## orthorhombic CeY2Cd9 (Immm)
PET-OMat-S (machine-learned potential) results
polycrystalline shear modulus in the Voigt-Reuss-Hill approximation: 20.38 GPa
Hill Young's modulus EH: 54.12 GPa
highest Gamma-point phonon wavenumber of the calculated cell: 156.9 cm⁻¹
ΔE_mix vs. Fm-3m CeCd3 and Fm-3m YCd3: 2.033 meV per atom
isotropic Poisson ratio (VRH): 0.328
longitudinal wave speed cL in a polycrystal: 3.207 km s⁻¹

## tetragonal Mg2La3In(110) slab (P4/mmm), 8.3 Å film
MS1 results
electronic DOS in a window of about ±0.2 eV centered on the Fermi energy: 1.171 states/eV per atom

## In6Ga2TeSe7, neutral tellurium on the gallium site (Te_Ga) (next to 1 In, 1 Se and 2 Te) in a sheet, 32-atom cell
PBEsol results
electron affinity: 4.92 eV

## In5Ga3P6Sb2 (Fmm2), Sn substituting for In (next to 4 P), 1 in 10
r²SCAN results
lattice constant a: 8.406 Å
b-axis length: 16.69 Å
unit-cell edge length c: 11.80 Å
⟨d⟩ from the doped site to its 4 NNs: 2.626 Å
ΔV_atom/V_atom: 1.195 %

## trigonal Ge5Si (P31m)
r²SCAN results
lattice constant a: 6.865 Å
unit-cell edge length c: 6.549 Å

## triclinic InGa7P2As6 (P1), neutral gallium on the phosphorus site (Ga_P) (site 2 of 2), 32-atom cell, from the pure elements
r²SCAN results
remark: doubtful
formation enthalpy: 2.21 eV

## NiAl3 (Pnma), Zn substituting for Ni, 1 in 8
r²SCAN results
ΔE_sub: 2.13 eV

## tetragonal Zr2TiGeO8 (I-4), germanium-site aluminum (Al_Ge), 1 in 4
SCAN+rVV10 results
remark: doubtful: it includes the strain energy of another functional's geometry
ΔE_sub: -1.26 eV

## cubic CoPtZn2 (Fm-3m)
PET-OMat-S (machine-learned potential) results
polycrystalline shear modulus in the Voigt-Reuss-Hill approximation: 52.51 GPa
Hill Young's modulus EH: 142.5 GPa
stiffness matrix element C11: 195.5 GPa
stiffness matrix element C12: 151.4 GPa
stiffness matrix element C44: 92.59 GPa
isotropic Poisson ratio (VRH): 0.357

## monoclinic Li2Ba2ZrS5(010) slab (C2/m), 6.0 Å film
PBEsol results
γ_surf: 0.79 J/m2

## orthorhombic Ba2Au4Sn3Sb (C222), barium-site potassium (K_Ba), 1 in 6
PET-MAD-S 1.6 (machine-learned potential) results
ΔE_sub: 1.68 eV

## cubic Pd3Bi2S2 (I213), neutral palladium interstitial (Pd_i), 28-atom cell
r²SCAN results
electronic DOS in a window of about ±0.4 eV centered on the Fermi energy: 0.268 states/eV per atom